Simulation summary

We ran DD-PBE0 on an O vacancy in amorphous In-Ga-Zn oxide (In:Ga:Zn = 4:1:1) (174-atom sample no. 7) (remark: a learned potential made the glass; not checked against measurements) and found that its minimax barrier for long-range diffusion starting at the lowest-energy site, charge state +2 is 1.45 eV.